Calculated properties

According to r2SCAN+rVV10, a free-standing HfO₂ slab (parent phase: polar orthorhombic Pca21, orientation: (110), cation layers: 8) (polar axis c, with 1 HF taken up on each face per 36 Å² cell) (remark: not checked against measurements; sensitive to the arrangement of H; the k-mesh can miss a band edge) has an ionisation energy (mean of both faces) of 7.43 eV, an electron affinity (mean of both faces) of 2.66 eV and a calculated band gap (counting any surface states) of 4.8 eV.